Calculated properties

methylated amorphous SiO2 (a model of SiOCH), with 2.8 Si-CH3 and 1.4 OH per nm², inhibitor layer of isopropanol (bound by iPrOH + OH* → C3H7O* + H2O), 1.45 nm² cell
functional: HSE06-D3(BJ)//r²SCAN+rVV10
remark: r2SCAN+rVV10 missed its lab check on layers' densities and losses; another form might fill its gaps; one patch of a glass that a learned potential made; the slab may have a lower form; this layer may not form
saturation coverage (until sites run out or further molecules gain over 0.5 eV less than the first): 0.7 molecules per nm²